| Formula | Method | Bulk modulus [GPa] | observed |
|---|---|---|---|
| Ag | DFT-PBE | 92 | bulk modulus = 100.7 GPa (298 K, isothermal) |